We ran HSE06 hybrid DFT on InSn (P-6m2) (1 + 1 superlattice) and found that its calculated E$_{g}$ is 0.00 eV. As measured, InSn (phase not stated) has a band gap of 0 eV (a metal, no gap).
We ran r2SCAN meta-GGA on SrPt2SnSi (P4/nmm) and found that its average volume per atom is 20.5 Å^3/atom.
We ran optB88-vdW on CaPtSi (P4/nmm) and found that its calculated E$_{g}$ is 0.00 eV.
We ran r2SCAN meta-GGA on tetragonal Mn$_{2}$FeIr$_{2}$CoAlGa (#115) (2 + 2 superlattice) and found that its calculated E$_{g}$ is 0.00 eV.
When trigonal TiNb (#164) (4 + 4 superlattice) is calculated with GGA-PBEsol, the average DOS within approximately ±0.4 eV of the Fermi level is 1.367 states/eV per atom.
When Heusler MnFe$_{2}$Si is calculated with WC (remark: doubtful: the average over energy may be far from the value at the Fermi level itself, and can even change the other way), the electron spin polarization in an energy window around E$_{F}$ is 83.19 %.
We ran PET-OMAD-S (machine-learned potential) on trigonal InSnBi (#156) and found that its E$_{form}$ is 0.02 eV per atom.
We ran GGA-PBEsol on zircon gadolinium vanadate and found that its average electron effective mass is 1.02 m0.
We ran HSE06 hybrid DFT on MnFeIr4Co2 (Pmmm) (1 + 1 superlattice) and found that its average DOS within approximately ±0.4 eV of the Fermi level is 0.622 states/eV per atom, its electron spin polarization in an energy window around E$_{F}$ is 18.42 % and its highest spin magnetic moment among all atomic sites is 3.553 μ_B.
When monoclinic Ag$_{2}$ScAlO$_{4}$ (#13) (2 + 2 superlattice) is calculated with DFT-LDA, the average electron effective mass is 0.52 m0.
When VCuAl (P4/nmm) is calculated with PBEsol+DMFT, the largest persistent d-electron local moment in the paramagnet is 0.222 μ_B, the maximum equal-time d-shell moment is 1.893 μ_B and the quasiparticle mass renormalization is 1.234.
When cubic ScAgCuIn (#216) is calculated with HSE12, the average DOS within approximately ±0.4 eV of the Fermi level is 0.267 states/eV per atom, the G$_{H}$ is 39.00 GPa, the Hill-averaged Young's modulus is 103.0 GPa, the elastic constant C$_{11}$ is 117.3 GPa, the elastic constant C$_{12}$ is 84.84 GPa and the elastic constant C$_{44}$ is 69.13 GPa.
When TaTiW2 (P4/mmm) (1 + 1 superlattice) is calculated with WC, the E$_{form}$ is -0.02 eV per atom.
When tetragonal GdAsO$_{4}$ (gadolinium arsenate) (#141) is calculated with HISS, the magnetic moment per atom is 1.17 μB per atom.
We ran HSE06 hybrid DFT on orthorhombic Hf$_{4}$RuRh$_{3}$ (#38) and found that its average DOS within approximately ±0.4 eV of the Fermi level is 0.317 states/eV per atom.
When orthorhombic BaPt$_{2}$Ag$_{2}$Au (#66) is calculated with GGA-PBEsol, the average DOS within approximately ±0.4 eV of the Fermi level is 0.381 states/eV per atom, the G$_{H}$ is 43.87 GPa, the Hill-averaged Young's modulus is 116.5 GPa, the ω$_{max}$(Γ) of the simulation cell is 218.5 cm-1, the VRH Poisson's ratio is 0.328 and the speed of sound (longitudinal, polycrystalline) is 3.654 km/s.
When monoclinic CoFe$_{3}$PdNi (#6) is calculated with HSE12, the average DOS within approximately ±0.4 eV of the Fermi level is 0.310 states/eV per atom, the electron spin polarization in an energy window around E$_{F}$ is -43.64 % and the highest spin magnetic moment among all atomic sites is 3.410 μ_B.
When orthorhombic CaYPd$_{4}$Si$_{2}$P$_{2}$ (#31) (2 + 2 superlattice) is calculated with r2SCAN meta-GGA, the average distance from Y to its 16 nearest neighbors is 3.165 angstrom.
When tetragonal CaPbP$_{2}$ (#122) is calculated with GGA-PBEsol (remark: doubtful: it relaxed to a cell whose proportions differ from the given one's by over 8%), the harmonic average of the effective mass of holes over crystal directions is 0.357 m0.
We ran GGA-PBEsol on tetragonal LiHg$_{2}$InSe$_{2}$S$_{2}$ (#81) (2 + 2 superlattice) and found that its average volume per atom is 25.6 Å^3/atom.
When rhombohedral CsRb$_{2}$Au$_{3}$As$_{2}$ (#166) is calculated with HSE06 hybrid DFT, the cell parameter a is 6.513 angstrom, the c-axis length is 20.85 angstrom, the mass density is 6.792 g/cm³, the mean nearest-neighbour distance is 2.928 angstrom and the average distance from Rb to its 14 nearest neighbors is 3.794 angstrom.
When AlB2-type niobium diboride (#191) is calculated with BEEF-vdW, the average volume per atom is 9.3 Å^3/atom.
When Zr2MnZn (P4/mmm) is calculated with DFT-LDA, the average DOS within approximately ±0.4 eV of the Fermi level is 0.808 states/eV per atom.
When monoclinic ordered Ba$_{0.5}$Sr$_{0.5}$S$_{3}$ (#7) (2 + 2 superlattice) is calculated with r2SCAN meta-GGA, the average volume per atom is 26.9 Å^3/atom.